Computed values

monoclinic Cs$_4$Pb$_4$BrCl$_{11}$ in #6 was studied in r2SCAN0 (remark: doubtful: it includes the strain energy of another functional's geometry), where its mixing enthalpy with respect to Pnma CsPbBr$_3$ and Pnma CsPbCl$_3$ equals 0.710 meV/atom.